Simulation summary

Q: What does OrbMol (a learned potential, on PBE0 structures) give for the insertion reaction of B(OH) with the H3Si–OH σ bond?
A: The binding energy of the complex is -21.41 kJ/mol, the insertion barrier is 31.42 kJ/mol and the reaction energy is -243.45 kJ/mol.

Task: estimate the PET-MAD (a learned potential) result for O2 on Ru(0001) at +4% strain, bare.
Answer: O2 dissociation barrier 0.00 eV and O2 dissociative adsorption energy -7.66 eV

Q: What does the mean of r²SCAN and BEEF-vdW give for chemisorbed O on 1 ML of Os on Au-covered Pt(111) strained by +8.3%?
A: The O adsorption energy at 1/4 ML is -3.54 eV, the O adsorption energy from 1/4 to 1/2 ML is -3.79 eV, the O adsorption energy from 1/2 to 1 ML is -2.25 eV, the upright O vibration at 1/4 ML is 411 cm⁻¹ and the energy of swapping the top two layers under oxygen is 0.43 eV/atom.

Task: estimate the OrbMol (a learned potential, on PBE0 structures) result for the insertion of GeH(NH2) into H3C-SiH3.
Answer: insertion barrier 132.73 kJ/mol, reaction energy -73.41 kJ/mol and singlet-triplet gap of the attacker 181.42 kJ/mol

Task: estimate the a tunnelling model on r²SCAN (VASP, relaxed) result for As for Si in plane 2 (site 2, with 1 Ti and 4 Si as neighbours) at a contact of amorphous Ti0.50Si0.50 on Si, sample 26.
Answer: log10 of the contact resistivity in Ω cm² -9.39

Task: estimate the r²SCAN (our DFT code, on a learned potential's structure, mesh ang: 32) result for the Σ11(332) Cu GB in a 2-fold simulation cell with solute C inserted into interstitial void 1.
Answer: segregation energy per defect -1.03 eV

Task: estimate the the mean of r²SCAN and BEEF-vdW result for oxygen on a monolayer of Ni on Co(0001).
Answer: O adsorption energy at 1/4 ML -2.15 eV, O adsorption energy from 1/4 to 1/2 ML -1.19 eV, O adsorption energy from 1/2 to 1 ML 0.286 eV, change in work function at 1/4 ML 1 eV, upright O vibration at 1/4 ML 496 cm⁻¹ and energy of swapping the top two layers under oxygen -0.12 eV/atom

Q: What does ωB97M-V (PySCF) give for the insertion of SiHF into H3Si-PH2?
A: The binding energy of the complex is 49.15 kJ/mol, the insertion barrier is 19.10 kJ/mol and the reaction energy is -178.33 kJ/mol.

Q: What does the mean of r²SCAN and BEEF-vdW give for oxygen on Hf(0001) at -2.5% strain (remark: may be unconverged)?
A: The change in work function at 1/4 ML is -0.26 eV.

Q: What does the mean of r²SCAN and BEEF-vdW give for oxygen on a +4.1% strained nickel (111) surface with a layer of copper just beneath the top atomic layer?
A: The O adsorption energy at 1/4 ML is -2.78 eV, the O adsorption energy from 1/4 to 1/2 ML is -1.90 eV, the O adsorption energy from 1/2 to 1 ML is -0.376 eV, the upright O vibration at 1/4 ML is 467 cm⁻¹ and the energy of swapping the top two layers under oxygen is 0.39 eV/atom.

Task: estimate the PET-MAD (a learned potential) result for Si migration along O-Si⁴⁺-O at the Si(111)/SiO2 interface under +2.5% strain (model A, around site 28, Si-O-Si angles 148° and 127°).
Answer: formation energy relative to the atom in crystalline Si 2.41 eV and migration barrier 2.86 eV

Q: What does LDA (SIESTA, unrelaxed, minimal basis) give for a Σ5(310) copper grain boundary with sulfur segregated to interstitial position 1 and the host atom at the spacious site removed?
A: The specific resistance is 1.130 fΩ m².